Simulation summary

[r2SCAN] GaSbO4 [P21/c]: volume = 10.8 Å³ per atom
[r2SCAN] CdGa4As4S [Cm, no. 8], temperature: 300: lattice thermal conductivity along c at 300 K by the Boltzmann equation in r2SCAN = 10.30 W/(m K)
[r2SCAN] MAX-phase Ta2GaC: lowest plasma frequency of any direction = 2.81 eV, highest plasma frequency of any direction = 5.76 eV, plasma frequency along a = 5.76 eV, plasma frequency along b = 5.76 eV, plasma frequency along c = 2.81 eV, root-mean-square Fermi velocity = 5.92 10⁵ m/s
[r2SCAN] indium monosulfide [P3m1, no. 156]: computed Kane energy of the transition across the least direct gap = 2.50 eV
[r2SCAN] Mg2RhGe [P63/mmc, no. 194]: density = 5.38 g/cm³, energy above competing phases = -8 meV/atom, cohesive energy = 3.71 eV/atom, states at Fermi level = 0.23 per eV per atom
[rev-vdW-DF2] Cs2Li2As [R-3m, no. 166]: energy of formation = -0.47 eV per atom
[r2SCAN+rVV10] YAB (YAB) [R32, no. 155]: net moment = 0.00 μB per atom
[r2SCAN, of the electrons alone, at long wavelengths] barium zincate [P3121, no. 152]: birefringence = 0.012, refractive index = 1.971
[time-dependent r2SCAN] Co5O8 [F-43m, no. 216]: main peak of electron energy loss by TDDFT = 27.2 eV
[Meep, on r2SCAN] Ba4TiNb9O18 [P4/mmm, no. 123]: wire-grid extinction ratio at 365 nm = 13.1 dB, wire-grid transmittance at 365 nm = 66 %
[r2SCAN] hibonite (calcium hexaaluminate): electronic permittivity by r2SCAN = 3.08
[HSE06] Ca2Zr3O8 [C2/m, no. 12]: computed band gap = 5.40 eV
[r2SCAN] ScAgSn2 [P4/mmm, no. 123]: volume = 21.6 Å³ per atom
[r2SCAN] Ba3In2O5F2 [I4/mmm, no. 139]: shear modulus = 39 GPa, Young's modulus = 103 GPa
[r2SCAN] DyPt8P2 (111) [C2/m, no. 12]: work function = 4.78 eV
[r2SCAN] TaMo4 (321) [I4/m, no. 87]: surface energy = 3.33 J/m²
[r2SCAN+rVV10] Zr5Al4 [P63/mcm, no. 193]: volume = 19.7 Å³ per atom
[r2SCAN] ZrCu4Al2 [I4/mmm]: energy of formation = -0.32 eV per atom
[r2SCAN] CaLa2In3 [P-3m1]: spread of the superconducting gap over the Fermi surface in r2SCAN, with any correction for spin-orbit coupling = 37 %, London penetration depth without defects in r2SCAN, with any correction for spin-orbit coupling = 78 nm, coherence length without defects in r2SCAN, with any correction for spin-orbit coupling = 351 nm, product of λ and the phonons' mean square energy = 54.7 meV², logarithmic mean energy of the phonons that couple in r2SCAN, with any correction for spin-orbit coupling = 7.0 meV
[r2SCAN's bands fitted to HSE06's (with spin-orbit coupling)] potassium tritelluride [Pnma, no. 62], temperature: 600, bands: hse06, doping: 19: band gap of the bands used, in HSE06 with spin-orbit coupling, negative for an overlap = 1.22 eV
[r2SCAN] CrP2Se6 [R3]: volume = 25.9 Å³ per atom
[HSE06] Cu2HgSiTeS3 [Cm]: computed least direct gap = 1.28 eV, computed band gap with spin-orbit coupling = 1.24 eV
[r2SCAN+U] Eu2Os2B2C [C2/m, no. 12]: energy of the trivalent state above the divalent one = 0.28 eV per ion, shrinkage in volume from the divalent to the trivalent state = 9.3 %
[HSE06] La2SbS5 [Pbam]: density = 5.12 g/cm³, energy above competing phases = 35 meV/atom